Simulation summary

Task: estimate the vdW-DF3-opt1 result for the (110) surface of HgZn2S3 (P21) (11.4 Å film).
Answer: conduction band minimum below the vacuum level 4.60 eV